r2SCAN+U run on RbMnF4·H2O (C2/c), (1 0 -1)-oriented surface, outermost layer H, subsurface HO, from the bulk band edges finished: E_vac − E_CBM = 4.11 eV
HSE06 run on wadsleyite (Mg2SiO4) (Imma), (001) surface, ending in half a plane of Mg2O8 over Mg, from the bulk band edges finished: E_vac − E_CBM = 1.35 eV
r²SCAN run on ZnIn2SnO6 (R3), (11-20)-oriented surface, outermost layer O, subsurface O, O and ZnIn2Sn, from the bulk band edges finished: E_vac − E_CBM = 5.85 eV
r2SCAN+rVV10 run on Rb2CuBr2Cl2 (Cmce), (1 0 0)-oriented surface, outermost layer Br, subsurface Rb, from the bulk band edges finished: E_vac − E_CBM = 4.59 eV